DFT results

Compound & Space group & Case & experimental value & Theory & Result \\
\hline
L11 PtCu & - & - & - & WC & density of states within about 0.2 eV of the Fermi level 0.427 states/eV per atom; mean Fermi velocity 7.369 10⁵ m/s; Drude plasma energy (mean over directions) 6.977 eV; Drude plasma energy (in the basal plane) 7.826 eV; Drude plasma energy (along c) 4.853 eV; resistivity times mean free path, ρλ (mean over directions) 8.349 10⁻¹⁶ Ω m² \\
HfMn$_3$CuZn & R3m & - & - & HSE06 & density of states within about 0.2 eV of the Fermi level 0.624 states/eV per atom \\
Ti$_5$W$_4$ & P-3m1 & - & - & HISS & density of states within about 0.2 eV of the Fermi level 0.740 states/eV per atom \\
SrScZn$_4$ & Pmmm & fixed CaScZn$_4$ cell & - & PBEsol & density of states within about 0.2 eV of the Fermi level 0.565 states/eV per atom \\
zirconium nickel stannide & P6$_3$mc & fixed ZrPdSn cell & - & PBEsol & density of states within about 0.2 eV of the Fermi level 0.252 states/eV per atom; Drude plasma energy (in the basal plane) 1.710 eV; resistivity times mean free path, ρλ (mean over directions) 70.46 10⁻¹⁶ Ω m²; resistivity times mean free path, ρλ (in the basal plane) 61.18 10⁻¹⁶ Ω m² \\
VHfS4 & P-6m2 & - & - & AM05+SOC & density of states within about 0.2 eV of the Fermi level 0.394 states/eV per atom; largest spin moment on one atom 0.756 μB; largest orbital moment on one atom, in size 0.007 μB \\
BaCuAlSi$_2$ & I-4m2 & uniaxial strain ∥ [001]: -0.8% & - & r2SCAN & density of states within about 0.2 eV of the Fermi level 0.199 states/eV per atom; energy relative to the unstrained cell 0.328 meV/atom; uniaxial stress, positive in tension -0.821 GPa \\
CdSn$_4$Te$_5$ & I4/mmm & - & - & HSEsol & density of states within about 0.2 eV of the Fermi level 0.062 states/eV per atom \\
La3N2 & R-3m & - & - & LDA & density of states within about 0.2 eV of the Fermi level 0.672 states/eV per atom \\
Ni6AlSi & P4/mmm & - & - & optB88-vdW & density of states within about 0.2 eV of the Fermi level 0.915 states/eV per atom; spin polarisation near the Fermi level -28.16 %; largest spin moment on one atom 0.149 μB \\
WPtAg & P4/nmm & - & - & TM & density of states within about 0.2 eV of the Fermi level 0.402 states/eV per atom \\
SrCa3Zn2 & P4/mmm & - & - & r2SCAN & density of states within about 0.2 eV of the Fermi level 0.786 states/eV per atom; Drude plasma energy (mean over directions) 4.171 eV; Drude plasma energy (in the basal plane) 4.359 eV; resistivity times mean free path, ρλ (mean over directions) 15.77 10⁻¹⁶ Ω m²; resistivity times mean free path, ρλ (in the basal plane) 15.20 10⁻¹⁶ Ω m²; resistivity times mean free path, ρλ (along c) 17.05 10⁻¹⁶ Ω m² \\
yttrium disilicide & P6/mmm & uniaxial strain ∥ [0001]: +1.6% & - & PBEsol & density of states within about 0.2 eV of the Fermi level 0.578 states/eV per atom; mean Fermi velocity 6.996 10⁵ m/s; uniaxial stress, positive in tension 1.806 GPa \\
VZn$_2$ & P6/mmm & fixed VCu$_2$ cell & - & PBEsol & density of states within about 0.2 eV of the Fermi level 0.943 states/eV per atom; mean Fermi velocity 3.404 10⁵ m/s; spin polarisation near the Fermi level 25.60 %; largest spin moment on one atom 0.878 μB; Drude plasma energy (mean over directions) 5.646 eV; Drude plasma energy (in the basal plane) 4.309 eV \\
InSn & Pm-3m & - & - & HSE03 & density of states within about 0.2 eV of the Fermi level 0.437 states/eV per atom; mean Fermi velocity 15.25 10⁵ m/s \\
Zr5Mo2 & I4/mmm & - & - & LAK & density of states within about 0.2 eV of the Fermi level 1.428 states/eV per atom \\
W$_2$Mo$_2$Ru$_3$Pt & Cmm2 & - & - & optB88-vdW & density of states within about 0.2 eV of the Fermi level 0.964 states/eV per atom \\
Sc2MoB6 & P6/mmm & - & - & r²SCAN+rVV10 & density of states within about 0.2 eV of the Fermi level 0.146 states/eV per atom \\
hexagonal Mn$_3$Ge & P6$_3$/mmc & uniaxial strain ∥ [0001]: -0.75% & unstrained Mn3Ge (D0_19, P63/mmc): ordered moment = 2.4 μB (for Mn, 77 K, composition Mn3.4Ge) & HSE06 & density of states within about 0.2 eV of the Fermi level 0.503 states/eV per atom; spin polarisation near the Fermi level -54.21 %; largest spin moment on one atom 4.273 μB; energy relative to the unstrained cell 0.337 meV/atom; uniaxial stress, positive in tension -0.744 GPa \\
In4NAs2Bi & R3m & on the lattice of In4NAs2Sb & - & r²SCAN+rVV10 & density of states within about 0.2 eV of the Fermi level 0.134 states/eV per atom \\
Pd$_2$AuIn$_3$ & P-3m1 & - & - & BEEF-vdW & density of states within about 0.2 eV of the Fermi level 0.275 states/eV per atom \\
RbMoTeO$_6$ & P312 & uniaxial strain ∥ [0001]: +0.5% & - & WC & density of states within about 0.2 eV of the Fermi level 0.209 states/eV per atom \\
TaNiSi & F-43m & (001)-plane biaxial strain: +1% & - & HSE06 & density of states within about 0.2 eV of the Fermi level 0.499 states/eV per atom; mean Fermi velocity 5.188 10⁵ m/s; energy relative to the unstrained cell 2.383 meV/atom; mean in-plane stress, positive in tension 2.751 GPa \\
LaCuN & P4$_2$/mmc & - & - & BEEF-vdW & density of states within about 0.2 eV of the Fermi level 0.679 states/eV per atom \\